First-principles data

DFT-LDA predicts that Ca₄AlSn₃ (I4/mcm) (remark: doubtful: it includes the strain energy of another functional's geometry) has a heat of formation of -0.63 eV per atom. DFT (PBEsol) gives Mg₂YAs₂ (P3̄m1) a compression modulus of 69 GPa. DFT (PBEsol) gives a neutral vacant titanium site (Va_Ti) (14-fold site) in Ti₃Fe (Cmcm) (24-atom cell, Fe-rich growth conditions) a defect formation energy of 2.39 eV. DFT (PBEsol) predicts that a (111)-oriented surface of Sc₂Ni₆B (Fm3̄m) (8.6 Å thick layer) has an E_surf of 1.86 J/m^2. DFT-LDA gives aluminum-site magnesium (Mg_Al) (3-fold site) in BaSr₄InAl₅ (P6̄m2) (1/20 substitution) a density of states within about 0.4 eV of the Fermi energy of 0.587 states/eV per atom. RS-DDH gives a neutral sulfur interstitial (Sᵢ) in RbHS (R3m) (36 atoms per supercell) a computed widest band gap in the vicinity of the Fermi level of 5.462 eV and a computed energy separation between the highest filled and lowest empty states of 5.462 eV. DFT (PBEsol) predicts that Ta₄Cr (I4/m) has a V/N of 16.4 Å3/atom. r2SCAN+SOC gives a (100)-oriented surface of BaAg₂SnS₂Se₂ (C2) (4.1 Å thick layer) a computed electronic band gap of 2.21 eV. r2SCAN meta-GGA gives a neutral S vacancy (next to 1 Al, 2 Cr and 1 Zn) in ZnCrAlS4 (Imma) (28-atom cell) a net μ_spin per cell of 12 Bohr magnetons and a max. atomic spin moment ms of 2.947 Bohr magnetons. PBEsol+D3(BJ) gives a (110)-oriented surface of Mg₃Zn₂Sn (P4/mmm) (11.7 Å thick layer) a density of states within about 0.2 eV of the Fermi energy of 0.385 states/eV per atom. HSE06 hybrid DFT predicts that a (110)-oriented surface of HfTi₂AlN (Cmcm) (6.0 Å thick layer) has a computed electronic band gap of 0.00 eV. HISS gives a slab model of the (001) surface of HfZr₂Rh₃ (around 15 Å in thickness, indices relative to the ordered structure's axes, outermost Rh exchanged for Ni) a computed electronic band gap of 0.00 eV.